Computed values

r2SCAN+U gives BaCr2Si2O7 (Pnma) (temperature: 600) a four-phonon contribution to the total scattering rate of heat-carrying phonons at 600 K (BTE, r2SCAN+U) of 19.8 % and a r2SCAN+U BTE phonon MFP at 50% thermal conductivity accumulation at 600 K of 5.8 nm.
r2SCAN+U gives LaCr3O6 (#63) (temperature: 600) a four-phonon contribution to the total scattering rate of heat-carrying phonons at 600 K (BTE, r2SCAN+U) of 5.8 % and a r2SCAN+U BTE phonon MFP at 50% thermal conductivity accumulation at 600 K of 14.7 nm.